DFT results

## CErFe [P42/mmc], (101) face
r2SCAN results
work function Φ: 3.1 eV